- tetragonal KLiTiSiO₅ (P4/nmm): r2SCAN ΔE_f -2.9 eV per atom
- Bi4Ti3O12 (Cc): HSE06 ΔE_f -2.1 eV per atom